Calculated properties

crystal; symmetry; system; functional; remark; result
TiO2(110) (rutile, clean surface); -; "C atom (in C2H5; bonded to 3 H and C) of the adsorbed product of the step ZnEt2 → ZnEt* + Et*, surface coverage 0.87 nm⁻²"; PBEsol ΔSCF on r²SCAN+rVV10 geometries; "its lab check passed, but had no case like this; the product may have lower forms"; core-level C 1s binding energy (from the vacuum level of the adsorbate-free surface, calibrated to one measured line) 289.85 eV
CuCl(110); -; reaction Cu* + Cl* + Hhfac(g) → Cu(hfac)* + HCl(g) at a top Cu atom (originally bonded to 3 Cl), 1.60 nm² cell; r²SCAN+rVV10; "not checked against measurements; the whole slab distorted, so it may not be the real surface"; reaction energy of the ligand's uptake 0.42 eV
reaction Ru(hfac)2(CO)2* → Ru(CF3C(O)CC(CF3)O)(hfac)(CO)2* + H* on Ru(0001) precovered with 13.2 Al per nm²; -; 1.59 nm² cell, hfac: hexafluoroacetylacetonate; harmonic transition-state theory on rev-vdW-DF2; "this method missed its lab check on clean surfaces' barriers; the surface itself rearranges; an adsorbed state may be short-lived; the barrier may be too high, as the path starts above the reactants' lowest state; the layer rearranges into a higher form than its reference, and a lower one may exist; the search may have missed a lower arrangement of the layer; may be too fast, as any rise to the separated fragments isn't counted"; "log10 of the forward rate constant in s⁻¹ (200 °C) -2.1; log10 of the forward rate constant in s⁻¹ (300 °C) 0.5; log10 of the forward rate constant in s⁻¹ (400 °C) 2.4"
hfac (hexafluoroacetylacetonate) H-loss step Ir(hfac)(CO)2* → Ir(CF3C(O)CC(CF3)O)(CO)2* + H* on Ir(111) precovered with 6.2 CH3 per nm²; -; 1.61 nm² cell, hfac: hexafluoroacetylacetonate; rev-vdW-DF2; "this method missed its lab check on clean surfaces' barriers; the barrier may be too high, as the path starts above the reactants' lowest state"; "activation barrier from the adsorbed reactant 2.25 eV; energy of the transition state relative to the gas-phase reactant 0.47 eV; energy of the transition state less that on the clean surface, both relative to the gas 2.26 eV"
amorphous Ga2O3; -; "Ga atom (with a share of the trapped electrons; neighbours O at 1.88, 1.90 and 1.94 Å; nearest metal Ga at 2.37 Å; 1.02 Å from the defect) at an O vacancy with one H 3.0 Å away (charge -1; as H on metal; the missing O was bonded to 3 Ga; the metals nearest to the vacant site are Ga at 1.0 Å, Ga at 1.8 Å, Ga at 2.5 Å, Ga at 3.0 Å and Ga at 3.2 Å)"; HSE06 on r²SCAN geometries; "such values missed their lab check; a learned potential made the glass; metals trap two of the electrons; includes a lasting rearrangement of the glass"; "quadrupole coupling C_Q of ⁷¹Ga -26.0 MHz; field-gradient asymmetry η 0.73"
gas-phase ligand exchange Pt(acac)2 + SiH(CH3)3 → PtH(acac) + Si(CH3)3(OC(CH3)(CHC(CH3)(O))); -; acac: acetylacetonate; transition-state theory with Eckart tunneling on PBE0-D3(BJ)//ωB97X-D3(BJ); not checked against measurements; "log10 of the rate constant in cm³ molecule⁻¹ s⁻¹ (100 °C, high-pressure limit) -27.9; log10 of the rate constant in cm³ molecule⁻¹ s⁻¹ (200 °C, high-pressure limit) -25.0; log10 of the rate constant in cm³ molecule⁻¹ s⁻¹ (300 °C, high-pressure limit) -23.1; log10 of the rate constant in cm³ molecule⁻¹ s⁻¹ (400 °C, high-pressure limit) -21.7"
GaN:Ca,Sn (25 and 25 cat%, respectively), layered hexagonal structure with the layers fixed flat; -; fully relaxed Ga24Ca12Sn12N48 supercell, one special quasi-random structure; r²SCAN; not checked against measurements; energy relative to the wurtzite phase 241.1 meV per formula unit
substitutional In on the Zr site in amorphous Ru50Zr50; -; mean across local environments, one per site; PBEsol on r²SCAN geometries; "not checked against measurements; a learned potential made the glass; only 1 site gave a value; sites were chosen for an easy hop of the host's atom"; "binding energy to a neighbouring Zr vacancy (positive if they attract) 0.11 eV; barrier to hop into a neighbouring Zr vacancy 0.33 eV"
aqueous Si-O scission with HF2⁻ as the etching species (Si(GeH3)3-OH cluster for SiGe); -; with 3 extra explicit water molecules and 1 M etchant, via an associative route; PBE0-D3(BJ)/SMD//B3LYP-D4; this method missed its lab check; "Gibbs energy of the reactant complex relative to the separated reactants (25 °C) 18.5 kJ/mol; Gibbs energy of the first transition state relative to the separated reactants (Si-F forms and 2 H transfers, 25 °C) 56.8 kJ/mol; Gibbs energy of the intermediate relative to the separated reactants (adduct, 25 °C) 46.5 kJ/mol; Gibbs energy of the product complex relative to the separated reactants (25 °C) 18.1 kJ/mol"
amorphous In-Ga-Zn-O (In:Ga:Zn = 1:3:2); -; "O atom (bonded to 1 In and 3 Zn; 2.86 Å from the defect) at an O vacancy holding one H (charge +1; as H on metal; the missing O was bonded to 1 Ga and 3 Zn; nearest metals Zn at 1.9 Å, Zn at 1.9 Å, Ga at 2.4 Å, Zn at 3.0 Å and Ga at 3.4 Å)"; r²SCAN; "such values missed their lab check; a learned potential made the glass"; "quadrupole coupling C_Q of ¹⁷O 3.02 MHz; field-gradient asymmetry η 0.63"
monoclinic zirconia; -; Ta dopant on a Zr site adjacent to H in an interstitial position, charge state -1, C1 symmetry; RPBE at r²SCAN's lattice; -; bond length H-Ta (at the defect) 1.804 Å
the aqueous oxidation of the Si-H bond of SiH(OH)2-H by peracetic acid; -; 3 further explicit waters, etchant at 1 mol/L, multistep oxidation; ωB97M-V/SMD//B3LYP-D4; this method missed its lab check; "gas-phase electronic part of the Gibbs energy barrier at 25 °C 51.2 kJ/mol; continuum solvation part of the Gibbs energy barrier at 25 °C -10.8 kJ/mol; zero-point part of the Gibbs energy barrier at 25 °C 5.4 kJ/mol; thermal enthalpy part of the Gibbs energy barrier at 25 °C -4.4 kJ/mol; entropic (-TΔS) part of the Gibbs energy barrier at 25 °C 58.1 kJ/mol"
AlIr; Pm-3m, cubic; Zn dopant on an Ir site; r²SCAN; -; "Bader charge of Zn -0.26 e; magnetic moment of Zn 0 μB; relaxation volume 1.1 Å³; shortest Zn-Al distance 2.59 Å; shortest Zn-Ir distance 2.98 Å"
Ru atom inserted into amorphous CaMgSi2O6; -; charge state q = +4, lowest-energy site per supercell, averaged over supercells; r²SCAN; a learned potential made the glass; "Bader charge of Ru 1.85 e; net spin moment 2 μB"
ordered In0.5Al0.5P; P-4m2, tetragonal; Mn dopant on an Al site; r²SCAN with HSE06 band edges; "not converged with the cell's size; less sure for a partly filled d or f shell; this method missed its lab check"; "transition level above valence band (+1/0) 0.17 eV; transition level below conduction band (+1/0) 2.10 eV"
amorphous In-Ga-Zn-O (In:Ga:Zn = 4:2:3); -; "O atom (bonded to 1 In, 1 Ga and 1 Zn; 2.41 Å from the defect) at interstitial H (charge +1; as a hydroxyl; nearest metals In at 2.6 Å, In at 2.7 Å, In at 2.8 Å, In at 2.9 Å and Ga at 3.1 Å)"; r²SCAN; "not checked against measurements; a learned potential made the glass; without the cell's charged background, about 0.2 eV higher per unit of positive charge; with the core hole its sign may differ"; "initial-state O 1s binding-energy shift (relative to its element's mean in the defect-free film) 0.50 eV; initial-state O 1s binding-energy shift (relative to the same atom without the defect) 0.24 eV"
monoclinic hafnium oxide; -; F dopant on an O site adjacent to a Nb dopant on a Hf site, charge +1, spin 1/2, on the O site with 3 Hf at a mean 2.08 Å, about C1 symmetry, nucleus: Nb with 6 O at 1.99 to 2.21 Å and 1 F at 2.22 Å, part of the defect and with the most spin; DD-PBE0 on HSE06 geometries; not checked against measurements; quadrupole coupling eQVzz/h of ⁹³Nb 97.9 MHz
initially bare a-InGaZnO4 with 12.0 HCl adsorbed per nm²; -; reaction HCl(g) → HCl(surface, split or whole), A = 1.16 nm² per surface cell; RPBE//r²SCAN+rVV10; "not checked against measurements; a rebuilt layer, which a real surface needn't reach; one patch of a glass that a learned potential made"; "mean reaction energy (from zero up to this coverage) -1.06 eV; mean reaction energy (from 7.7 per nm² up to this coverage) -1.03 eV"
amorphous gallium-zinc oxide (1:2 Ga:Zn); -; "O atom (bonded to 2 Ga and 1 Zn; 3.68 Å from the defect) at interstitial H (charge -1; as a hydroxyl; nearest metals Zn at 2.3 Å, Zn at 2.4 Å, Zn at 2.4 Å, Zn at 2.7 Å and Ga at 2.9 Å)"; HSE06 on r²SCAN geometries; "such values missed their lab check; a learned potential made the glass; it may ionize in a larger cell; metals trap two of the electrons, and in HSE06 such forms are almost never as stable as charge +1; includes a lasting rearrangement of the glass"; quadrupole coupling C_Q of ¹⁷O 5.08 MHz
indium phosphide (InP); -; P-on-In antisite adjacent to a vacancy on the In sublattice, charge -1, Cs symmetry, local vibrational mode: the 3rd highest of 10 found about its light atoms; RPBE at r²SCAN's lattice; further local modes may be missing; harmonic wavenumber (64-site cell, one k-point) 370 cm-1
adsorbate-free Mo(110); -; O atom (bonded to W, and to 3 Mo of the surface) of intact adsorbed WOCl4, surface coverage 0.89 nm⁻²; r²SCAN+rVV10; "partly dissociated, with a bond stretched by over 18%; at best metastable, as a reacted form is lower"; "bond length O-W 2.10 Å; shortest bond length O-Mo (to the surface) 2.13 Å; longest bond length O-Mo (to the surface) 2.14 Å; height above the adsorbate-free surface's top heavy atom 1.4 Å"
rutile germanium dioxide; P4_2/mnm, tetragonal; Os dopant on a Ge site, M_tot = 0 μ_B at q = +2, M_tot = 1 μ_B at q = +1; HSE06; such energies were too low in their lab check; "vertical emission energy if radiative (electron capture at charge +2) 2.19 eV; vertical photoionization energy (electron release from charge +1) 3.69 eV; vertical emission energy if radiative (hole capture at charge +1) 0.08 eV; vertical photoionization energy (hole release from charge +2) 1.58 eV"
monolayer of NbOI2-type TaOFCl (Cl and F on alternate bridges, with the metals paired across Cl); -; relaxed from a polar initial structure; r²SCAN+rVV10; "this method missed its lab check; it has no polar well"; polar displacement of the metals along the metal-oxygen chain axis 0.000 Å
ZnF2(110) surface; -; ligand transfer F* + SiCl3(CH3) → Cl* + SiFCl2(CH3), which hands Cl to a top Zn atom (originally bonded to 5 F), A = 1.65 nm² per surface cell; HSE06-D3(BJ)//r²SCAN+rVV10; "r2SCAN+rVV10 missed its lab check on barriers; a more strongly bound state lies off this path"; overall barrier (largest rise from any state to a later one, desorption included) 0.78 eV
reaction Si3H8* → SiH3SiH2* + SiH3* on Si-terminated PtSi(011) (axes b < a < c) precovered with 15.8 Si per nm²; -; lateral cell area: 1.58 nm²; rev-vdW-DF2; "not checked against measurements; the surface itself rearranges; the layer rearranges into a lower form than its reference; the search may have missed a lower arrangement of the layer"; reaction energy (each species adsorbed separately) -1.47 eV
the aqueous oxidation of the Si-C bond of Si(OSiH3)2(OH)-CH3 (a cluster model of a low-k organosilicate) by peracetic acid; -; 3 further explicit waters, etchant at 1 mol/L, multistep oxidation; ωB97M-V/SMD//B3LYP-D4; "this method missed its lab check; probably too high, as this functional overestimates saddles with a long O-O bond"; Gibbs energy of the second transition state relative to the separated reactants (C-O forms, Si-C breaks, O-O breaks and 3 H transfers, 25 °C) 160.1 kJ/mol
ordered Ga0.75Al0.25P; P-43m, cubic; Ir dopant on a Ga site, alloy with ordered site occupancies; r²SCAN; "the spin is unsure; a lower state may be missing"; "unpaired electrons (charge +1) 1; local moment on the Ir atom (charge +1, in its PAW sphere) 0.35 μB"
surface-hydroxylated α-Al2O3(0001) with bridge-bonded OH at an areal density of 15.3 nm⁻²; -; "band of the bend of OH bonded to two Al (the 3rd highest in wavenumber of 3 such; 2 modes per cell) at the reacting site after the step Ru(dmbd)(CO)3 → Ru(dmbd)(CO)2* + CO (dmbd = 2,3-dimethylbutadiene), A_cell = 1.4 nm²"; r²SCAN+rVV10; "the product may have lower forms; less sure, as it couples to atoms that were held"; share of the named motion in the band 77 %
TaCl5 on clean Pt(111); -; molecularly adsorbed at 0.94 per nm²; vdW-DF2; -; shortest bond from adsorbate Ta to surface Pt 2.63 Å
the reactant complex of the gas-phase abstraction Co(tmeda)Cl2 + Cl → Co(CH3N(CH3)CH2CHN(CH3)CH3)Cl2 + HCl; -; "triplet; tmeda: tetramethylethylenediamine"; ωB97X-D3(BJ); -; "entropy at 298 K and 1 bar relative to the separated reactants -151.3 J/(mol K); Co-Cl distance (additional bond between the two reactants) 2.22 Å; Co-Cl Mayer bond order (additional bond between the two reactants) 0.88; total Hirshfeld charge on the first reactant's atoms 0.27 e; net spin population on the first reactant's atoms 1.90"
hydroxylated bixbyite In2O3(111), with 3.4 bridging OH per nm²; -; "N atom (in C6H18N3Ti; bonded to 2 C and Ti, and to In of the surface; one of 2 alike) of the adsorbed product of the step O-H* + Ti(NMe2)4 → O-Ti(NMe2)3* + HNMe2, coverage 0.56 per nm²"; HSE06 ΔSCF on r²SCAN+rVV10 geometries; "not checked against measurements; the product may have lower forms"; core-level N 1s binding-energy shift (relative to N bonded to 2 C and Ti in gaseous Ti(NMe2)4) -0.48 eV
amorphous indium-gallium oxide (3:1 In:Ga); -; In atom (bonded to 5 O at 2.04 to 2.31 Å), defect-free, melt-quenched sample 7; r²SCAN; "such values missed their lab check, which had only other elements; a learned potential made the glass; the sign means little, as η is near 1"; "quadrupole coupling C_Q of ¹¹⁵In -157 MHz; field-gradient asymmetry η 0.90"